Simulation summary

At the DFT (r2SCAN) level, Ti$_2$TaRu$_3$ (P4/mmm, tetragonal) shows a distance between the nearest titanium and ruthenium atoms of 2.66 Å and a distance between the nearest tantalum and ruthenium atoms of 2.71 Å.